Computed values

K₂GeH₆ (P3̄m1), constrained to the K₂SiH₆ lattice / WC / calculated lowest direct bandgap 0.846 eV
SnPt₃Ge₂ (P6/mmm) / DFT-r2SCAN / formation energy from the elements -0.21 eV per atom
NiAgCu₂ (P2/m) / DFT-HSE06 / calculated bandgap 0.00 eV
Mg₂La₂Ag₃AuIn₂ (C2), constrained to the Mg₂La₂Ag₃AuAl₂ lattice / DFT-PBEsol / average DOS within approximately ±0.2 eV of the Fermi level 0.708 states/eV per atom
Ir2Ni (P-3m1), +2% uniaxial strain along [11-20], other dimensions held / MACE-MPA-0 (machine-learned potential) / strain energy 9.330 meV per atom / stress along the uniaxial loading direction (positive for tension) 10.62 GPa
CSe (P2₁3) / HISS / calculated bandgap 2.79 eV
lithium hydride (Fm3̄m) / DFT-PBEsol / lattice parameter a 3.981 Å / density ρ 0.837 g/cm³ / mean distance to the closest neighbouring atom 1.990 Å / average distance between Li and its 6 nearest neighbours 1.990 Å; vs measured: a = 4.083 Å (NaCl type, 298 K, 7Li isotope, x-ray diffraction), density = 0.775 g/cm³ (single crystal, 298 K, 7Li isotope)
ordered Sn₀.₂₅Ge₀.₇₅S (Pm) / DFT (LDA) (remark: doubtful: it includes the strain energy of another functional's geometry) / formation energy from the elements -0.40 eV per atom
SnBi₂Se₂Te₂ (R3m), ε_biax = +0.8% in the (0001) plane / r2SCAN+rVV10 (remark: without LO-TO splitting) / highest optical phonon frequency at Γ 167 1/cm
Ba₃MgAg₂ (P4/mmm) / DFT-PBEsol / min. optical phonon freq. at Γ (imag. as negative) 40.33 1/cm
SrTiSi2O7 (Cmcm) / DFT-r2SCAN (remark: without LO-TO splitting) / highest optical phonon frequency at Γ 1251 1/cm
NaTl₂GaF₆ (P3̄m1) / DFT-PBEsol / low-frequency dielectric constant 16.3
Ga₂AlBN₄ (P4̄2m) / HSEsol / calculated bandgap 4.23 eV
CdI2-type vanadium(II) iodide / HSE06+D3(BJ) / magnetization M 1.00 μB/atom
MgGa₂S₃Se (P1) / SevenNet-l3i5 (machine-learned potential) / bulk modulus B 36 GPa
MgSnF6 (Fm-3m) / MS1 / formation energy from the elements -2.91 eV per atom